Simulation summary

r2SCAN meta-GGA gives MgPtZn (P-62m, no. 189) a Pt 5d orbital occupancy per atom of 9.5, a centre of gravity of the occupied Pt 5d states with respect to the Fermi energy of -3.34 eV, a Zn 3d orbital occupancy per atom of 10 and a centre of gravity of the occupied Zn 3d states with respect to the Fermi energy of -7.38 eV. r2SCAN meta-GGA predicts that BaCoIrP2 (I-4m2, no. 119) has a Ba 5p orbital occupancy per atom of 6.0, a centre of gravity of the occupied Ba 5p states with respect to the Fermi energy of -14.14 eV, a Co 3d orbital occupancy per atom of 8.0, a centre of gravity of the occupied Co 3d states with respect to the Fermi energy of -2.28 eV, an Ir 5d orbital occupancy per atom of 8.0 and a centre of gravity of the occupied Ir 5d states with respect to the Fermi energy of -4.44 eV.